{"formula": "zirconium vanadium nitride (Zr₂V₃N₃)", "sg": "C2", "xc": "DFT (PBE)", "formation enthalpy [eV/atom]": -1.17}
{"formula": "cerium aluminum silicide (Ce₂AlSi₃)", "sg": "Imm2", "xc": "DFT (r2SCAN)", "magnetic moment [μB per atom]": 0.00}